Simulation summary

We ran DFT (PBEsol) on a CrAs(100) slab in Pnma (11.2 Å thick film) (remark: doubtful: the cells may differ in a second way, such as a distortion that only some of them made, so their differences needn't come from the stated change) and found that its density of states within about 0.2 eV of the Fermi level is 0.686 states/eV per atom, its spin polarisation near the Fermi level is 31.97 % and its largest spin moment on one atom is 3.102 μB.
We ran DFT (PBEsol) on orthorhombic PtSi in Pnma and found that its density of states within about 0.2 eV of the Fermi level is 0.231 states/eV per atom.
When a neutral Te vacancy (next to 2 Bi and 1 Sb) in a sheet of BiSbTe3 (20-atom cell) is calculated with HSE06 hybrid DFT (remark: doubtful), the ionization potential is 4.82 eV.
When TiTaSiGe in Pmmn is calculated with r2SCAN meta-GGA, the density of states within about 0.2 eV of the Fermi level is 0.423 states/eV per atom.
When KNiFeAs2 in I-4m2 is calculated with DFT (PBE) (remark: doubtful), the density of states within about 0.2 eV of the Fermi level is 0.503 states/eV per atom.
We ran SevenNet-l3i5 (machine-learned potential) on Si-site P (next to 4 Sn) in Sn2GeSi in P3m1 (on 1 of 8 sublattice sites) and found that its substitution energy is 0.07 eV.
We ran DFT (PBE) on a SnSi3C4(11-20) slab in R3m (4.8 Å thick film) and found that its work function is 4.95 eV.
We ran EAM (force field) on a β-NiAl(110) slab (12.1 Å thick film) and found that its surface energy is 1.89 J/m².